Computed values

We ran r2SCAN+U on Mg2FeGaAl2O8 (P2221) and found that its free path beyond which half of the heat is carried at 300 K by the Boltzmann equation in r2SCAN+U is 149.4 nm and its share of the heat-carrying phonons' scattering that is by four-phonon collisions at 300 K by the Boltzmann equation in r2SCAN+U is 2.1 %.
When NiSn(BO3)2 (R-3) is calculated with r2SCAN+U, the free path beyond which half of the heat is carried at 300 K by the Boltzmann equation in r2SCAN+U is 66.3 nm and the share of the heat-carrying phonons' scattering that is by four-phonon collisions at 300 K by the Boltzmann equation in r2SCAN+U is 3.3 %.
We ran r2SCAN+U on ordered K0.5Na0.5NiO2 (C2/m) and found that its free path beyond which half of the heat is carried at 300 K by the Boltzmann equation in r2SCAN+U is 15.0 nm and its share of the heat-carrying phonons' scattering that is by four-phonon collisions at 300 K by the Boltzmann equation in r2SCAN+U is 8.0 %.
We ran r2SCAN+U on Ba2SrY2Cu2PtO10 (C2/m) and found that its free path beyond which half of the heat is carried at 300 K by the Boltzmann equation in r2SCAN+U is 23.7 nm and its share of the heat-carrying phonons' scattering that is by four-phonon collisions at 300 K by the Boltzmann equation in r2SCAN+U is 6.9 %.
When GeVO4 (I4_1md) is calculated with r2SCAN+U, the free path beyond which half of the heat is carried at 300 K by the Boltzmann equation in r2SCAN+U is 48.5 nm and the share of the heat-carrying phonons' scattering that is by four-phonon collisions at 300 K by the Boltzmann equation in r2SCAN+U is 3.9 %.
When WMo2O6 (Pbcn) is calculated with r2SCAN+U, the free path beyond which half of the heat is carried at 300 K by the Boltzmann equation in r2SCAN+U is 129.3 nm and the share of the heat-carrying phonons' scattering that is by four-phonon collisions at 300 K by the Boltzmann equation in r2SCAN+U is 2.5 %.
When KCoMn2O6 (C2/m) is calculated with r2SCAN+U, the free path beyond which half of the heat is carried at 300 K by the Boltzmann equation in r2SCAN+U is 28.4 nm and the share of the heat-carrying phonons' scattering that is by four-phonon collisions at 300 K by the Boltzmann equation in r2SCAN+U is 9.8 %.
When Cu2Sc2Ge4O13 (P21/m) is calculated with r2SCAN+U, the free path beyond which half of the heat is carried at 300 K by the Boltzmann equation in r2SCAN+U is 33.3 nm and the share of the heat-carrying phonons' scattering that is by four-phonon collisions at 300 K by the Boltzmann equation in r2SCAN+U is 20.6 %.
When MnSnGeO6 (P-31c) is calculated with r2SCAN+U, the free path beyond which half of the heat is carried at 300 K by the Boltzmann equation in r2SCAN+U is 131.7 nm and the share of the heat-carrying phonons' scattering that is by four-phonon collisions at 300 K by the Boltzmann equation in r2SCAN+U is 2.0 %.
When V2SiO5 (Fddd) is calculated with r2SCAN+U, the free path beyond which half of the heat is carried at 300 K by the Boltzmann equation in r2SCAN+U is 19.4 nm and the share of the heat-carrying phonons' scattering that is by four-phonon collisions at 300 K by the Boltzmann equation in r2SCAN+U is 6.9 %.
We ran r2SCAN+U on ErNiO3 (P21/c) and found that its free path beyond which half of the heat is carried at 300 K by the Boltzmann equation in r2SCAN+U is 49.7 nm and its share of the heat-carrying phonons' scattering that is by four-phonon collisions at 300 K by the Boltzmann equation in r2SCAN+U is 5.0 %.
When NiMnO3 (R3c) is calculated with r2SCAN+U, the free path beyond which half of the heat is carried at 300 K by the Boltzmann equation in r2SCAN+U is 86.8 nm and the share of the heat-carrying phonons' scattering that is by four-phonon collisions at 300 K by the Boltzmann equation in r2SCAN+U is 2.0 %.
When CuHg3O4 (C2/c) is calculated with r2SCAN+U, the free path beyond which half of the heat is carried at 300 K by the Boltzmann equation in r2SCAN+U is 7.4 nm and the share of the heat-carrying phonons' scattering that is by four-phonon collisions at 300 K by the Boltzmann equation in r2SCAN+U is 14.0 %.
We ran r2SCAN+U on pseudolyonsite (Cu3V2O8) and found that its free path beyond which half of the heat is carried at 300 K by the Boltzmann equation in r2SCAN+U is 50.2 nm and its share of the heat-carrying phonons' scattering that is by four-phonon collisions at 300 K by the Boltzmann equation in r2SCAN+U is 10.6 %.
When NaFePtO4 (P21/c) is calculated with r2SCAN+U, the free path beyond which half of the heat is carried at 300 K by the Boltzmann equation in r2SCAN+U is 57.2 nm and the share of the heat-carrying phonons' scattering that is by four-phonon collisions at 300 K by the Boltzmann equation in r2SCAN+U is 5.8 %.
When NiTi2O5 (Cmcm) is calculated with r2SCAN+U, the free path beyond which half of the heat is carried at 300 K by the Boltzmann equation in r2SCAN+U is 56.6 nm and the share of the heat-carrying phonons' scattering that is by four-phonon collisions at 300 K by the Boltzmann equation in r2SCAN+U is 6.9 %.
When Ca3Cu2O5 (Immm) is calculated with r2SCAN+U, the free path beyond which half of the heat is carried at 300 K by the Boltzmann equation in r2SCAN+U is 10.5 nm and the share of the heat-carrying phonons' scattering that is by four-phonon collisions at 300 K by the Boltzmann equation in r2SCAN+U is 11.4 %.
We ran r2SCAN+U on Sr7Mn4O15 (I4/mmm) and found that its free path beyond which half of the heat is carried at 300 K by the Boltzmann equation in r2SCAN+U is 39.6 nm and its share of the heat-carrying phonons' scattering that is by four-phonon collisions at 300 K by the Boltzmann equation in r2SCAN+U is 6.4 %.
We ran r2SCAN+U on La7Mo7O30 (P-1) and found that its free path beyond which half of the heat is carried at 300 K by the Boltzmann equation in r2SCAN+U is 16.2 nm and its share of the heat-carrying phonons' scattering that is by four-phonon collisions at 300 K by the Boltzmann equation in r2SCAN+U is 6.3 %.
We ran r2SCAN+U on NiPtO3 (P21/c) and found that its free path beyond which half of the heat is carried at 300 K by the Boltzmann equation in r2SCAN+U is 97.7 nm and its share of the heat-carrying phonons' scattering that is by four-phonon collisions at 300 K by the Boltzmann equation in r2SCAN+U is 3.0 %.
When Sr3Cu2O5 (Immm) is calculated with r2SCAN+U, the free path beyond which half of the heat is carried at 300 K by the Boltzmann equation in r2SCAN+U is 27.4 nm and the share of the heat-carrying phonons' scattering that is by four-phonon collisions at 300 K by the Boltzmann equation in r2SCAN+U is 4.8 %.
We ran r2SCAN+U on RbNaMo2O4 (P2/m) and found that its free path beyond which half of the heat is carried at 300 K by the Boltzmann equation in r2SCAN+U is 4.5 nm and its share of the heat-carrying phonons' scattering that is by four-phonon collisions at 300 K by the Boltzmann equation in r2SCAN+U is 20.0 %.
When SrCu2O3 (Cmmm) is calculated with r2SCAN+U, the free path beyond which half of the heat is carried at 300 K by the Boltzmann equation in r2SCAN+U is 18.8 nm, the share of the heat-carrying phonons' scattering that is by four-phonon collisions at 300 K by the Boltzmann equation in r2SCAN+U is 6.5 % and the rise in the lattice thermal conductivity in r2SCAN+U at 300 K with one isotope of each element is 0.7 %.
We ran r2SCAN+U on Cs3CuO3 (Pbca) and found that its free path beyond which half of the heat is carried at 300 K by the Boltzmann equation in r2SCAN+U is 4.5 nm and its share of the heat-carrying phonons' scattering that is by four-phonon collisions at 300 K by the Boltzmann equation in r2SCAN+U is 15.0 %.